Simulation summary

MS2 gives NiCu$_{3}$PdSc (R3m, rhombohedral) (remark: doubtful: it includes the strain energy of another functional's geometry) an energy of mixing from ScPdNi4 and ScPdCu4 in the F-43m structure of -8.378 meV/atom.